First-principles data

Task: estimate the PBE+U result for CaYCo4O7 (#5).
Answer: ΔEf -2.08 eV/atom

Q: What does PBE+U give for Eu2Tl2In (#55)?
A: The ΔEf is -0.33 eV/atom.

Q: What does SevenNet-0 (machine-learned potential) give for HfRhSi (#189)?
A: The ΔEf is -1.07 eV/atom.

Q: What does PBEsol give for Sn5Si7 (Cm)?
A: The ΔEf is 0.15 eV/atom.

Q: What does PBE give for Mn2Cu3In (#36)?
A: The ΔEf is 0.17 eV/atom.

Q: What does SCAN give for Pb7S4Se3 (R-3m) (R-3m order with 29% unlike pairs) (remark: doubtful: it includes the strain energy of another functional's geometry)?
A: The ΔEf is -0.61 eV/atom.

Q: What does revTPSS give for MgCd3Sn2O6 (#156) (remark: doubtful: it includes the strain energy of another functional's geometry)?
A: The ΔEf is -1.17 eV/atom.

Q: What does r²SCAN give for sodium stannite (#19) (remark: doubtful: it includes the strain energy of another functional's geometry)?
A: The ΔEf is -1.56 eV/atom.

Task: estimate the LAK result for IrNiSi4 (P4/mmm).
Answer: ΔEf -0.36 eV/atom

Q: What does PBE+U give for Gd3Cu2Ga7 (#166)?
A: The ΔEf is -0.48 eV/atom.

Task: estimate the PBEsol result for Mo2RuN3 (#36).
Answer: ΔEf -0.27 eV/atom

Task: estimate the SevenNet-l3i5 (machine-learned potential) result for Ti3Cr3Al2C4 (#164).
Answer: ΔEf -0.47 eV/atom

Q: What does rev-vdW-DF2 give for CrMoO6 (#11)?
A: The ΔEf is -1.87 eV/atom.

Q: What does RPBE give for Sr2ZrSnO6 (#225) (remark: doubtful: it includes the strain energy of another functional's geometry)?
A: The ΔEf is -2.59 eV/atom.

Q: What does PBEsol give for La4AgGaO8 (C2/m)?
A: The ΔEf is -2.74 eV/atom.

Q: What does PBE+U give for K2Fe2O3 (#199)?
A: The ΔEf is -1.52 eV/atom.

Task: estimate the r²SCAN result for LaRhSn3 (#107).
Answer: ΔEf -0.70 eV/atom

Task: estimate the PBE+U result for K2Mn2Si2O7 (#162).
Answer: ΔEf -2.62 eV/atom

Q: What does PBE give for hexagonal nickel antimonide (remark: doubtful: it includes the strain energy of another functional's geometry)?
A: The ΔEf is -0.26 eV/atom.
Experiment gives it a formation enthalpy of -66.2 kJ/mol (γ).

Task: estimate the PBEsol result for BeCe2As2Te (#187).
Answer: ΔEf -0.61 eV/atom

Q: What does PET-MAD-S 1.6 (machine-learned potential) give for BiGaN2 (#156)?
A: The ΔEf is 0.25 eV/atom.

Q: What does LDA give for Sn2Pb2SSe3 (#6) (remark: doubtful: it includes the strain energy of another functional's geometry)?
A: The ΔEf is -0.46 eV/atom.

Task: estimate the r²SCAN result for Hg4SSeTe2 (#111) (remark: doubtful).
Answer: ΔEf -0.18 eV/atom

Task: estimate the LAK result for manganese orthotellurate (#146) (remark: doubtful: it includes the strain energy of another functional's geometry).
Answer: ΔEf -1.82 eV/atom

Task: estimate the MACE-MPA-0 (machine-learned potential) result for lithium niobate (#63).
Answer: ΔEf -2.53 eV/atom
As measured, LiNbO3 (R3c) has a formation enthalpy of -1338 kJ/mol.

Task: estimate the revPBE result for TiCoNi2Si4 (#6) (remark: doubtful: it includes the strain energy of another functional's geometry).
Answer: ΔEf -0.34 eV/atom

Q: What does PBEsol give for Nb4Al3C6 (#194)?
A: The ΔEf is -0.39 eV/atom.

Q: What does PET-OMAD-S (machine-learned potential) give for ordered W0.375Mo0.625N (#164) (remark: doubtful: the cells may differ in a second way, such as a distortion that only some of them made, so their differences needn't come from the stated change)?
A: The ΔEf is -0.54 eV/atom.

Task: estimate the PET-OMat-S+D3(BJ) (machine-learned potential) result for K2CuCl4 (#123) (remark: not the ground state).
Answer: ΔEf -1.58 eV/atom
Measurements on K2CuCl4 (phase not stated) find a formation enthalpy of -1104 kJ/mol (single crystal, 298.15 K).

Q: What does PBEsol give for InGaO3 (#161)?
A: The ΔEf is -1.76 eV/atom.

Q: What does PBE+D3(BJ) give for BiSb3Te6 (#160)?
A: The ΔEf is -0.15 eV/atom.

Q: What does LDA give for Ti2Ru2AsP (#174)?
A: The ΔEf is -0.91 eV/atom.